{"compound": "Cd3ZnSe2Te2", "space_group": "P3m1", "system": "-4.5% uniaxial strain along [0001], other dimensions held", "method": "Stillinger-Weber (force field)", "remark": "without LO-TO splitting", "highest-frequency Γ mode without LO–TO splitting [cm^-1]": 310}